Computed values

compound	system	method	remark	result
isolated slab with 5 metal-atom layers built from bulk ferroelectric Pca21 Hf₀.₅Zr₀.₅O₂ in the (111) orientation	P along c, Hf and Zr ordered on alternate planes, F⁻ adsorption on the positive side and F-for-O substitution on the negative side, 2 of each per 45 Å²	r2SCAN on r2SCAN+rVV10 geometries	not checked against measurements; it may have no barrier to the lower form; only metastable	vacuum level difference between the polar faces (positive minus negative) 0.12 eV
isolated slab with 12 metal-atom layers built from bulk ferroelectric Pca21 HfO₂ in the (101) orientation	polarization along c, 1 OH⁻ adsorbed on the positive surface and 1 H⁺ on the negative surface per 36 Å² cell	r2SCAN+rVV10	not checked against measurements; sensitive to the arrangement of H	vacuum level difference between the polar faces (positive minus negative) 0.39 eV; ionization energy shift with respect to the bare film (referenced to the bulk band edge, average of both faces) -0.56 eV
isolated slab with 8 metal-atom layers built from bulk ferroelectric Pca21 ZrO₂ in the (101) orientation	polar axis ∥ c, H₂O adsorbed on both sides (1 per side per 37 Å² cell), the positive side losing 1 H⁺ per cell to the negative side	r2SCAN on r2SCAN+rVV10 geometries	not checked against measurements; sensitive to the arrangement of H	vacuum level difference between the polar faces (positive minus negative) -0.44 eV
a free-standing (0001) film of 3 cation layers cut from wurtzite (P63mc) AlN	2×2 cell, with 3 × (OH⁻ added on the positive face and H⁺ added on the negative face) per 33 Å² cell	PBEsol on r2SCAN+rVV10 geometries	not checked against measurements; sensitive to the arrangement of H	vacuum level difference between the polar faces (positive minus negative) 0.83 eV
freestanding (0001)-oriented film of wurtzite GaN (P63mc, 2 cation layers thick)	OH⁻/H⁺ adsorbed on the positive/negative polar surface, 3 of each per 2×2 supercell of area 35 Å²	r2SCAN on r2SCAN+rVV10 geometries	not checked against measurements; sensitive to the arrangement of H	vacuum level difference between the polar faces (positive minus negative) 2.35 eV